First-principles data

Within r²SCAN ΔSCF on r²SCAN+rVV10 geometries, a surface O atom (bonded to 3 Si; 3.7 Å below the adsorbate-free surface's top heavy atom) beside reacted SiPh(OMe)3 (split into C8H11O2Si (on O) and CH3O (on Si)) on dehydrated a-SiO₂ surface carrying free OH groups (1.4 per nm²) alongside strained, exposed Si atoms (areal coverage of 0.69 per square nanometer) (remark: its lab check passed, but had no case like this; one small patch, and a learned potential made the glass; the surface is metastable, as it has a lower form; other products may be lower) is found to have an O 1s binding energy (referenced to the vacuum level of the adsorbate-free surface, calibrated to one measured line) of 539.06 eV, an O 1s relative binding energy (substrate line set to zero) of 0.89 eV, an initial-state contribution to the substrate-referenced oxygen 1s binding-energy shift of 1.39 eV and a final-state relaxation term in BE(O 1s) − BE(substrate O 1s) of -0.50 eV. A surface O atom (bonded to 2 H and Hf; 0.2 Å above the adsorbate-free surface's top heavy atom) beside intact adsorbed MoOCl4 on hydroxylated monoclinic HfO2(-111), with 2.3 terminal OH and 2.3 bridging OH per nm² (coverage 0.76 per nm²) was studied in PBEsol ΔSCF on r²SCAN+rVV10 geometries (remark: its lab check passed, but had no case like this; partly dissociated, with a bond stretched by over 18%; a bond of the surface opens), where its O 1s binding energy (referenced to the vacuum level of the adsorbate-free surface, calibrated to one measured line) equals 539.19 eV and its O 1s relative binding energy (substrate line set to zero) equals 3.84 eV. A surface O atom (bonded to 2 Al, and to Hf of the adsorbate; 0.1 Å below the adsorbate-free surface's top heavy atom; one of 2 alike) beside the adsorbed product of the step O-H* + O-HfCl3* → (O)2HfCl2* + HCl (earlier: HfCl4 binds at O-H and loses Cl as HCl) on hydroxylated (0001) surface of α-Al₂O₃ with a bridging OH density of 15.3 nm⁻² (areal coverage of 0.73 per square nanometer) was studied in HSE06 ΔSCF on r²SCAN+rVV10 geometries (remark: its lab check passed, but had no case like this; the product may have lower forms), where its O 1s binding energy (referenced to the vacuum level of the adsorbate-free surface, calibrated to one measured line) equals 534.11 eV and its O 1s relative binding energy (substrate line set to zero) equals -0.04 eV.